Calculated properties

substitutional zinc (Zn_Hf) near the interface in an amorphous HfO₂-on-InGa₃Zn₂O₈ stack, both layers amorphous, a-HfO₂ side, 0.9 Å from interface 2, site with 6 O nearest neighbors by r2SCAN meta-GGA (remark: one site in one model; a metastable level in HSE06; the glass itself may hold the carrier; involves a charge at which the stack's own anions bond to each other; the same calculation in HSE06 missed its lab check) => Fermi level above the amorphous InGa₃Zn₂O₈ VBM at which charge states 0 and -1 have equal formation energy 0.78 eV
V_O–N complex near the a-Al₂O₃/a-InGa₃Zn₂O₈ interface, z = 0.7 Å into amorphous Al₂O₃, with z = 0 at interface 1 by TASK (remark: one site in one model; the glass itself may hold the carrier; includes a wider rearrangement of the stack; an unsure charge correction; the same calculation in HSE06 missed its lab check) => Fermi level above the amorphous InGa₃Zn₂O₈ VBM at which charge states +4 and +1 have equal formation energy 0.19 eV